Simulation summary

We ran ωB97M-V//r²SCAN+rVV10 on HfCl4 adsorbed on a full inhibitor layer of (tert-butyl)(dimethylamino)dimethylsilane (bound by SiMe2(tBu)(NMe2) + H* → SiC6H15* + C2H7N; 2.1 per nm²) on a-SiO₂ with an OH site density of 4.1 sites/nm² (slab cell with a surface area of 1.45 nm²) (remark: not checked against measurements; one patch of a glass that a learned potential made; the slab has a lower form) and found that its adsorption energy of the intact molecule, negative when bound is -0.96 eV.
We ran rev-vdW-DF2//r²SCAN+rVV10 on TaCl5 adsorbed on a full inhibitor layer of aniline (bound by aniline → C6H6N* + ½ H2; 2.7 per nm²) on bare W(110) slab (slab cell with a surface area of 1.48 nm²) (remark: not checked against measurements) and found that its adsorption energy of the intact molecule, negative when bound is -1.05 eV.
When MoCl5 adsorbed on a full inhibitor layer of methanesulfonic acid (bound by MeSO3H → CH3SO3* + ½ H2; 5.6 per nm²), less one molecule per cell, on clean TiN (100) facet (slab cell with a surface area of 1.78 nm²) is calculated with r²SCAN+rVV10 (remark: not checked against measurements; the adsorbed precursor is ionized, so this holds only at about one per cell), the adsorption energy of the intact molecule, negative when bound is -1.61 eV.
We ran rev-vdW-DF2//r²SCAN+rVV10 on MoO2Cl2 adsorbed on a full inhibitor layer of butanethiol (bound by BuSH → C4H9S* + ½ H2; 5.6 per nm²) on bare Cu(110) slab (slab cell with a surface area of 1.08 nm²) (remark: not checked against measurements) and found that its adsorption energy of the intact molecule, negative when bound is -0.38 eV.
When MoOCl4 adsorbed on Mo(110)-(2×1)-O (0.5 ML, threefold hollow sites) (slab cell with a surface area of 1.12 nm²) is calculated with r²SCAN+rVV10 (remark: not checked against measurements; a lower, reacted state exists; a structure isn't fully relaxed; includes a rearrangement of the surface), the adsorption energy of the intact molecule, negative when bound is -2.74 eV.
When tetrakis(dimethylamido)hafnium adsorbed on a full inhibitor layer of benzotriazole (bound by benzotriazole + OH* → C6H4N3* + H2O; 4.2 per nm²) on a-HfO₂ with an OH site density of 6.7 sites/nm² (slab cell with a surface area of 1.19 nm²) is calculated with HSE06-D3(BJ)//r²SCAN+rVV10 (remark: not checked against measurements; one patch of a glass that a learned potential made), the adsorption energy of the intact molecule, negative when bound is -0.85 eV.
When tricarbonyl(trimethylenemethane)ruthenium adsorbed on a full inhibitor layer of benzenethiol (bound by PhSH → C6H5S* + ½ H2; 1.9 per nm²) on bare Ru(0001) slab (slab cell with a surface area of 1.57 nm²) is calculated with r²SCAN+rVV10 (remark: not checked against measurements), the adsorption energy of the intact molecule, negative when bound is -0.63 eV.
We ran rev-vdW-DF2//r²SCAN+rVV10 on Mo(CO)6 adsorbed on a full inhibitor layer of trimethoxy(phenyl)silane (bound by SiPh(OMe)3 + H* → SiC8H11O2* + CH4O; 1.8 per nm²) on a-Al₂O₃ with an OH site density of 7.2 sites/nm² (slab cell with a surface area of 1.11 nm²) (remark: not checked against measurements; one patch of a glass that a learned potential made; the slab has a lower form) and found that its adsorption energy of the intact molecule, negative when bound is -0.44 eV.
When tetrakis(ethylmethylamido)hafnium adsorbed on bare (010) surface plane of NiSi (Pnma indexing, shortest cell edge along b) (slab cell with a surface area of 2.26 nm²) is calculated with RPBE//r²SCAN+rVV10 (remark: not checked against measurements; the slab has a lower form), the adsorption energy of the intact molecule, negative when bound is 0.93 eV.
We ran RPBE//r²SCAN+rVV10 on MoO2Br2 adsorbed on disordered RuO2 layer on Ru(0001), with 3.8 OH per nm² (a model of ruthenium's native oxide) (1.57 nm² cell) (remark: not checked against measurements; includes a change of the surface's moments; its electronic state is in doubt; one patch of a glass that a learned potential made; the adsorbed molecule has a nearly broken bond) and found that its adsorption energy of the intact molecule, negative when bound is -0.09 eV.
When MoCl5 adsorbed on a full inhibitor layer of ethanol (bound by EtOH + OH* → C2H5O* + H2O; 3.4 per nm²) on a-WO₃ surface (4.1 OH nm⁻²) representing the native oxide of tungsten (slab cell with a surface area of 1.46 nm²) is calculated with HSE06-D3(BJ)//r²SCAN+rVV10 (remark: not checked against measurements; one patch of a glass that a learned potential made), the adsorption energy of the intact molecule, negative when bound is -1.11 eV.